Computed values

According to PBE-D3, Cu on framework B in siliceous CHA zeolite with 3 Ge has a N2 binding strength of 75.1 kJ/mol, a CO2 binding strength of 38.5 kJ/mol, a density of 1.93 g/cm³ and a PLD of 3.1 Å.